{"compound": "RbYbZrF₇", "space_group": "Cmcm, no. 63", "method": "r2SCAN", "avg. Bader charge (Rb) [e]": 0.93, "avg. Bader charge (Yb) [e]": 1.81, "avg. Bader charge (Zr) [e]": 2.81, "avg. Bader charge (F) [e]": -0.79}
{"compound": "RbPdH", "space_group": "Cmcm, no. 63", "method": "HSE06", "calculated minimum direct band gap [eV]": 1.85, "bandgap calculated with spin–orbit coupling (SOC) [eV]": 1.74}
{"compound": "Bi₂NiRuO₈", "space_group": "Cmmm, no. 65", "method": "r2SCAN+U", "magnitude of the Ni quadrupole coupling constant [MHz]": 23.3, "highest nuclear quadrupole resonance frequency of nickel [MHz]": 11.7, "Vzz(Ru) [×10²¹ V/m²]": 9.84, "EFG asymmetry (Ru)": 0.68, "magnitude of the Ru quadrupole coupling constant [MHz]": 109, "highest nuclear quadrupole resonance frequency of ruthenium [MHz]": 30.5}
{"compound": "(NH₄)₂Cu₂P₆O₁₈·8H₂O", "space_group": "P1̄, no. 2", "method": "r2SCAN+rVV10", "linear pressure coefficient of Eg [meV/GPa]": 1.1, "calculated band-gap deformation potential dE_g/d ln V [eV]": -0.04, "calculated hydrostatic deformation potential of the lowest direct gap (dE/d ln V) [eV]": 0.04, "bulk modulus [GPa]": 35.7}
{"compound": "MnPuO₄(OH)₂", "space_group": "Cm, no. 8", "method": "r2SCAN", "valence band effective density of states Nv at 300 K [cm^-3]": 9.8e+19, "spacing between the uppermost valence band and the next one of like spin [eV]": 0.27, "energy distance to the opposite-spin VBM [eV]": 0.53}
{"compound": "Ti4Ru3Ga", "space_group": "P4/mmm", "method": "r2SCAN", "calculated Eg [eV]": 0.0}
{"compound": "MnRhTiTe₄", "space_group": "P1, no. 1", "method": "r2SCAN", "avg. Bader charge (Mn) [e]": 0.94, "avg. Bader charge (Rh) [e]": -0.11, "avg. Bader charge (Ti) [e]": 1.43, "avg. Bader charge (Te) [e]": -0.57}
{"compound": "KTmS2", "space_group": "R-3m", "method": "r2SCAN shifted to the HSE06 gap", "remark": "4f levels left out", "direct-transition absorption onset at α = 1 × 10⁴ cm⁻¹ [eV]": 4.18, "calculated absorption onset energy minus bandgap [eV]": 0.86, "direct-transition absorption onset at α = 10 × 10⁴ cm⁻¹ [eV]": 4.22, "α at 589 nm (direct transitions only) [per μm]": 0.00, "η_max of an ideal 0.5 μm thick solar cell (direct transitions only) [%]": 0.0}
{"compound": "CaB2S4", "space_group": "Pbcn", "method": "r2SCAN", "volume [Å3/atom]": 20}
{"compound": "Ba₁₂Pd₅Cu", "space_group": "C2/m, no. 12", "method": "r2SCAN+rVV10", "Vzz(Cu) [×10²¹ V/m²]": -0.38, "EFG asymmetry (Cu)": 0.04, "magnitude of the Cu quadrupole coupling constant [MHz]": 2.00, "highest nuclear quadrupole resonance frequency of copper [MHz]": 1.00}
{"compound": "Ca₈Bi₅At", "space_group": "I4̄, no. 82", "method": "r2SCAN+rVV10", "formation energy from the elements [eV atom⁻¹]": -1.1}
{"compound": "YMgAg₄", "space_group": "C2/m, no. 12", "method": "r2SCAN", "imaginary part of the interband dielectric function at 0.5 eV": 45, "imaginary part of the interband dielectric function at 0.75 eV": 28, "imaginary part of the interband dielectric function at 1 eV": 26, "imaginary part of the interband dielectric function at 1.25 eV": 24, "imaginary part of the interband dielectric function at 1.5 eV": 18, "imaginary part of the interband dielectric function at 2 eV": 11}
{"compound": "Li₂Pd", "space_group": "P6/mmm, no. 191", "method": "r2SCAN", "ρ × λ (worst axis) [×10⁻¹⁶ Ω m²]": 20.3}
{"compound": "Ba₈InSn₂", "space_group": "C2/m, no. 12", "method": "r2SCAN", "Ba 5p orbital occupancy per atom": 6.0, "EF-referenced center of mass of the occupied Ba 5p partial DOS [eV]": -14.70, "In 5s orbital occupancy per atom": 1.7, "EF-referenced center of mass of the occupied In 5s partial DOS [eV]": -5.05, "In 5p orbital occupancy per atom": 3.5, "EF-referenced center of mass of the occupied In 5p partial DOS [eV]": -0.95}
{"compound": "Sr₁₁LaFe₆Mo₆O₃₆", "space_group": "P1, no. 1", "method": "HSE06", "calculated Eg [eV]": 0.8}
{"compound": "LiEuPSe₄", "space_group": "Ama2, no. 40", "method": "r2SCAN+rVV10", "formation energy from the elements [eV atom⁻¹]": -1.0}
{"compound": "La₄MgCo", "space_group": "F4̄3m, no. 216", "method": "r2SCAN", "plasma energy ħω_p [eV]": 1.36, "square root of the mean-square Fermi velocity [×10⁵ m/s]": 1.50, "figure of merit ρ0λ [×10⁻¹⁶ Ω m²]": 42.5}
{"compound": "InMoSbO₆", "space_group": "P4₂nm, no. 102", "method": "r2SCAN", "formation energy from the elements [eV atom⁻¹]": -1.8}
{"compound": "Mg₁₄AlBi", "space_group": "Amm2, no. 38", "method": "r2SCAN", "aluminum 3p density of states at the Fermi energy per eV per aluminum atom": 0.40, "bismuth 6s density of states at the Fermi energy per eV per bismuth atom": 0.030, "bismuth 6p density of states at the Fermi energy per eV per bismuth atom": 0.24}
{"compound": "AuU(PO₄)₂", "space_group": "C2/m, no. 12", "method": "r2SCAN+U", "shortest P–O distance [Å]": 1.50, "shortest Au–O distance [Å]": 2.01, "shortest U–O distance [Å]": 2.14}
{"compound": "La2MgIr4As3", "space_group": "P-4m2", "method": "r2SCAN", "bulk elastic modulus [GPa]": 149}
{"compound": "HgZn₂O₃", "space_group": "Fdd2, no. 43", "method": "r2SCAN", "mercury 5d density of states at the Fermi energy per eV per mercury atom": 0.002, "zinc 3d density of states at the Fermi energy per eV per zinc atom": 0.002, "oxygen 2p density of states at the Fermi energy per eV per oxygen atom": 0.007}
{"compound": "RbKIn₂I₄", "space_group": "P2/m, no. 10", "method": "HSE06", "calculated minimum direct band gap [eV]": 3.12, "bandgap calculated with spin–orbit coupling (SOC) [eV]": 3.02, "calculated smallest direct gap including spin–orbit coupling (SOC) [eV]": 3.02}
{"compound": "TiFe₄Si₂", "space_group": "P4₂/mnm, no. 136", "method": "HSE06", "calculated Eg [eV]": 0.0}